DFT results

When a cluster of 2 copper atoms on the (0001) face of α-Al₂O₃ fluorinated with 15.3 bridging fluorine atoms per square nanometer (putative global minimum, unreacted with the surface) is calculated with r2SCAN+rVV10 (remark: this method missed its lab check), the per-atom dissociation energy of the supported cluster into isolated adatoms is 1.18 eV, the reaction energy for cluster(N) → cluster(N−1) + isolated adatom, all adsorbed is 2.37 eV, the energy per atom relative to the bulk metal is 2.81 eV and the binding energy per atom relative to free atoms (positive = bound) is 1.33 eV.
We ran rev-vdW-DF2 on Rh_3 on Cl-terminated Si(100)-(2×1), one Cl per dimer atom (best structure found, including reacted configurations) (remark: the same calculation in r2SCAN+rVV10 missed its lab check; an atom lies within the surface; it reacts with the surface, and a lower structure may well be missing) and found that its per-atom dissociation energy of the supported cluster into isolated adatoms is 0.58 eV, its energy per atom relative to the bulk metal is 0.33 eV and its binding energy per atom relative to free atoms (positive = bound) is 5.79 eV.
We ran DFT (PBEsol) on 6-atom Au nucleus on a substrate-free MoS₂ monolayer with one S vacancy for every 16 top S sites (putative global minimum, unreacted with the surface) (remark: the same calculation in r2SCAN+rVV10 missed its lab check; each separated part has a vacancy of its own) and found that its per-atom dissociation energy of the supported cluster into isolated adatoms is -0.48 eV, its reaction energy for cluster(N) → cluster(N−1) + isolated adatom, all adsorbed is -0.75 eV, its fragmentation energy into adsorbed clusters of 4 and 2 atoms is -0.18 eV and its fragmentation energy into adsorbed clusters of 3 and 3 atoms is -0.18 eV.
When a 3-atom Rh cluster on bare C54-TiSi2(001) (best structure found, including reacted configurations) is calculated with RPBE (remark: the same calculation in r2SCAN+rVV10 missed its lab check; may include a change of the surface itself; it reacts with the surface, and a lower structure may well be missing; the thin slab distorts; the surface is metastable, as it has a lower form), the per-atom dissociation energy of the supported cluster into isolated adatoms is -0.36 eV.